cubic InN (110), 7.1 Å film by r2SCAN+D3(BJ) (remark: doubtful: it includes the strain energy of another functional's geometry) → surface energy γ 1.70 J/m²
In2AsSb (P3m1), (11-20) surface, 6.8 Å film by MACE-MPA-0 (machine-learned potential) → surface energy γ 0.37 J/m²
tetragonal AgNiIn (100) (I4mm), 4.7 Å film by LDA → surface energy γ 1.73 J/m²
fcc Cu (111), 4.1 Å film by MACE-MPA-0 (machine-learned potential) → surface energy γ 1.24 J/m²; vs expt.: Cu (Fm-3m): mean surface energy 1.67 J/m²
rock-salt ScN (001) (Fm-3m), 11.3 Å film by MACE-MPA-0 (machine-learned potential) → surface energy γ 1.40 J/m²
orthorhombic Fe2CoNiB2 (110) (Fmm2), 5.3 Å film by PBE (remark: doubtful: it includes the strain energy of another functional's geometry) → surface energy γ 2.57 J/m²
CuPt-ordered InGaSb2 (R3m), (11-20) surface, 11.4 Å film by AM05 (remark: doubtful: it includes the strain energy of another functional's geometry) → surface energy γ 0.39 J/m²
trigonal Ba2CaF6 (11-20) (P-3m1), 8.5 Å film by PBEsol → surface energy γ 0.37 J/m²
B32 LiZn (111), 10.7 Å film by LDA (remark: doubtful: it includes the strain energy of another functional's geometry) → surface energy γ 0.84 J/m²
rhombohedral Sn2SeTe (11-20) (R-3m), 6.5 Å film by PBEsol → surface energy γ 0.52 J/m²
beta-Si3N4 (0001), 4.4 Å film by PBE+D3(BJ) (remark: doubtful: it includes the strain energy of another functional's geometry) → surface energy γ 3.17 J/m²; vs expt.: Si3N4 (phase not stated): mean surface energy 1.8 J/m² (powder, clean, not oxidised)
orthorhombic CsBaI3 (010) (Pnma), 10.5 Å film by r2SCAN → surface energy γ 0.20 J/m²
L12 Pd3Fe (111) (Pm-3m), 4.4 Å film by MEAM (force field) → surface energy γ 1.77 J/m²
trigonal Co2NiSi6 (11-20) (P-3m1), 3.8 Å film by PET-OMat-S (machine-learned potential) → surface energy γ 1.50 J/m²
orthorhombic YIn2N3 (010) (Immm), 9.7 Å film by PBEsol (remark: doubtful: it includes the strain energy of another functional's geometry) → surface energy γ 0.96 J/m²
cubic VNiSi (110) (F-43m), 3.9 Å film by WC (remark: doubtful: it includes the strain energy of another functional's geometry) → surface energy γ 2.32 J/m²
MgZnO2 (Pmc21), (010) surface, 17.0 Å film by rigid-ion Morse (force field) → surface energy γ 1.23 J/m²
rhombohedral Mg3ZnO4 (11-20) (R-3m), 7.5 Å film by r2SCAN → surface energy γ 2.28 J/m²
tetragonal B2Te5 (100) (I4/m), 7.6 Å film by r2SCAN → surface energy γ 0.20 J/m²
hexagonal close-packed Ag (10-10), 9.9 Å film by revPBE → surface energy γ 0.75 J/m²; vs expt.: Ag (Fm-3m): mean surface energy 1.14 J/m² (crystal-vapour)
hexagonal TaNbCP (11-20) (P-6m2), 8.1 Å film by LDA (remark: doubtful: it includes the strain energy of another functional's geometry) → surface energy γ 0.48 J/m²
CSi7 (R3m), (11-20) surface, 9.1 Å film by LDA (remark: doubtful: it includes the strain energy of another functional's geometry) → surface energy γ 1.25 J/m²
vacancy-ordered double perovskite Cs2PbCl6 (Fm-3m), (111) surface, 12.5 Å film by PET-MAD-S 1.6 (machine-learned potential) → surface energy γ 0.09 J/m²
orthorhombic HfVO4 (010) (Cmmm), 9.9 Å film by r2SCAN → surface energy γ 0.96 J/m²
B20 MnSi (P213), (001) surface, 6.7 Å film by PET-OMat-S (machine-learned potential) → surface energy γ 2.06 J/m²
MgCd2SeTe2 (Cm), (010) surface, 6.7 Å film by PBEsol → surface energy γ 0.34 J/m²
monoclinic Pb3Se2Te (010) (C2/m), 20.2 Å film by PBE → surface energy γ 0.30 J/m²
face-centered cubic Ru (111), 19.8 Å film by revPBE (remark: doubtful: it includes the strain energy of another functional's geometry) → surface energy γ 2.17 J/m²
delta1-MoN (11-20), 5.7 Å film by PET-OMAD-S (machine-learned potential) → surface energy γ 2.01 J/m²
L10 AuAg (101) (P4/mmm), 7.2 Å film by MACE-MPA-0 (machine-learned potential) → surface energy γ 0.67 J/m²
orthorhombic RhIrO4 (100) (Cmmm), 6.4 Å film by SevenNet-0 (machine-learned potential) → surface energy γ 1.00 J/m²
rhombohedral SrSi2 (11-20) (R-3m), 5.8 Å film by PW91 (remark: doubtful: it includes the strain energy of another functional's geometry) → surface energy γ 0.81 J/m²